DFT results

| Compound | Symmetry | Case | Functional | Remark | Result |
|---|---|---|---|---|---|
| Ca2CuZn4Ge3 | C222 | Ga substituting for Ge (4-fold site), 1 in 9 | PET-OMat-S (machine-learned potential) | - | substitution energy -0.05 eV |
| monoclinic SnGeSSe$_3$ | #11 | two-dimensional (2D) nanosheet, 2 layers thick | DFT-LDA | - | energy of cleavage 0.21 J/m² |
| orthorhombic Sr$_2$Ag | #62 | - | rev-vdW-DF2 | - | electronic density of states near the Fermi level (within about 0.4 eV) 0.746 states/eV per atom |
| AgTlI2 | I4/mcm | (100) surface, 8.2 Å film | sX-LDA | - | E$_{vac}$ − E$_{VBM}$ 6.68 eV |
| cubic potassium fluoride (KF) | #221 | substitutional Cl impurity at the F site, site fraction 1/16 | HSE | - | unit-cell parameter a 3.277 Å; ⟨d⟩ from the doped site to its 8 NNs 2.994 Å; relative change in volume per atom 4.777 % |
| Sr3STeSe | P2/m | - | HSE | - | calculated bandgap energy 2.72 eV |
| monoclinic HfSSe | #8 | two-dimensional (2D) nanosheet, 2 layers thick | DFT-LDA | - | conduction band minimum below the vacuum level 5.41 eV |
| triclinic PdPt$_3$Te$_7$Se | #1 | - | r²SCAN | - | calculated bandgap energy 0.00 eV |
| RuPd5GeSi2 | Amm2 | (110) surface, 3.5 Å film | HSE | - | work function 4.54 eV |
| hexagonal TiMnGaC | #187 | neutral vacant Mn site, 32-atom host supercell | GGA-PBEsol | - | electronic density of states near the Fermi level (within about 0.4 eV) 0.585 states/eV per atom; spin polarization P close to the Fermi level -11.33 %; total magnetic moment per cell 6.279 Bohr magnetons; largest local spin magnetic moment μ$_{spin}$ 0.977 Bohr magnetons |
| monoclinic Ba$_2$MgAl$_2$As$_4$ | #12 | - | GGA-PBEsol | without LO-TO splitting | highest Γ-point phonon frequency 380 cm^-1 |
| RhSbSe$_4$ | - | two-dimensional (2D) nanosheet | HISS | - | E$_{vac}$ − E$_{VBM}$ 6.51 eV |
| tetragonal SrNi$_4$Ga$_2$(1 0 1) surface | #140 | t$_{film}$ = 5.2 Å | HSE | doubtful: it includes the strain energy of another functional's geometry | surface energy σ 1.16 J/m² |
| monoclinic Zr$_2$Ta$_2$WC$_5$ | #8 | neutral vacant C site (site 3 of 5), 30-atom host supercell | r²SCAN | - | average outward breathing displacement of the defect's nearest neighbours 0.111 Å; maximum atomic displacement in the host lattice 0.147 Å |
| trigonal InSnCrF$_6$ | #143 | two-dimensional (2D) nanosheet, thickness 1 layer | vdW-DF | - | largest local spin magnetic moment μ$_{spin}$ 2.784 Bohr magnetons |
| rhombohedral SrPdF$_6$ | #148 | neutral interstitial Sr, 32-atom host supercell | r2SCAN+rVV10 | - | calculated largest spacing between adjacent energy levels near the Fermi level 1.132 eV; calculated gap between the highest occupied and lowest unoccupied levels 0.263 eV |
| monoclinic PbSnSSe | #11 | substitutional P impurity at the Se site, site fraction 1/8 | r²SCAN | doubtful | substitution energy 1.40 eV |
| orthorhombic Zn$_2$CdS$_2$Se | #36 | - | HSE | - | average volume per atom 22.6 A^3/atom |
| orthorhombic Ta$_4$Mo$_2$Zn$_3$Ga | #38 | - | PET-OMAD-S (machine-learned potential) | - | heat of formation -0.01 eV atom⁻¹ |
| tetragonal BaAuAl$_2$Ge(1 0 0) surface | #107 | t$_{film}$ = 8.9 Å | r2SCAN+SOC | doubtful | electronic density of states near the Fermi level (within about 0.2 eV) 0.468 states/eV per atom |
| Zr3Se4Te2 | - | S substituting for Te in a sheet, 10% S | r²SCAN | - | E$_{vac}$ − E$_{VBM}$ 5.38 eV |
| Ti4AuC2Sb | P-6m2 | (11-20) surface, 4.7 Å film | GGA-PBEsol | - | work function 3.94 eV |
| orthorhombic CdHg$_3$SSe$_3$ | #38 | - | GGA-PBEsol | - | aggregate shear-wave velocity V$_S$ 1.405 km s⁻¹; Debye temperature Θ$_D$ from the average sound velocity 155.6 K |
| trigonal Ca$_3$Cu$_2$Zn$_2$Sb$_4$ | #164 | neutral Zn on the Cu site, 44 atoms per supercell, pure elements as reference | r²SCAN | - | energy of formation 0.62 eV |